Formula	Space group	Method	Result
Pt$_{3}$MgSr$_{2}$Si$_{4}$	#115	DFT-r2SCAN	spectral width of the indefinite-permittivity range 0.00 eV; ⟨ε$_{2}$^inter⟩ (800–2500 nm) 30
Na6U2Mo4O21	P-1	DFT-r2SCAN	K/G 2.01; speed of longitudinal sound waves 3.84 km/s; v$_{t}$ 2.10 km/s; average sound speed v$_{avg}$ 2.34 km/s; Debye temperature 288 K; minimum lattice contribution to the thermal conductivity 0.77 W m-1 K-1
Nb$_{3}$CuSe$_{6}$	#193	DFT-r2SCAN	Cu 3d contribution to N(E$_{F}$) in states per eV per Cu atom 0.51; Nb 4d contribution to N(E$_{F}$) in states per eV per Nb atom 1.45; Se 4p contribution to N(E$_{F}$) in states per eV per Se atom 0.23
CeTcIrSi2	I-4m2	DFT-r2SCAN	volume-normalized absorption cross section of a small nanosphere in water (400–700 nm) 15 μm²/μm³; volume-normalized absorption cross section of a small nanosphere in water (700–1350 nm) 6.1 μm²/μm³
PtPdLaSb$_{2}$	#129	DFT-r2SCAN	5d orbital population per La atom (occupied states) 2.1; occupied La 5d band center relative to the Fermi level -2.59 eV; 4f orbital population per La atom (occupied states) 0.2; occupied La 4f band center relative to the Fermi level -1.73 eV; 4d orbital population per Pd atom (occupied states) 9.4; occupied Pd 4d band center relative to the Fermi level -3.24 eV
BaYbCdSb2	Cmc21	r²SCAN+rVV10	ΔE$_{f}$ -1.0 eV per atom
Ir$_{3}$MnLa$_{2}$As$_{4}$	#115	DFT-r2SCAN	mean Bader basin volume V$_{Bader}$ of La 20.8 Å³; mean Bader basin volume V$_{Bader}$ of Mn 13.1 Å³; mean Bader basin volume V$_{Bader}$ of Ir 21.4 Å³; mean Bader basin volume V$_{Bader}$ of As 17.9 Å³
Sn$_{3}$CuPt$_{4}$Ba$_{2}$	#115	DFT-r2SCAN	electric field gradient V$_{zz}$ at Ba -1.75 ×10²¹ V/m²; EFG asymmetry parameter η at the Ba site 0.49; magnitude of the Ba quadrupole coupling constant 9.97 MHz; highest Ba NQR frequency 5.19 MHz; electric field gradient V$_{zz}$ at Cu 1.20 ×10²¹ V/m²; EFG asymmetry parameter η at the Cu site 0.00